Calculated properties

According to DFT (PBE), NiRu3Os2Ir2 (Cmmm) has a calculated density of 16.97 g/cm3, a decomposition energy ΔE_d (compound minus competing phases) of 109 meV per atom, an E_coh of 6.99 eV per atom and a DOS at the Fermi level of 1.10 per eV per atom.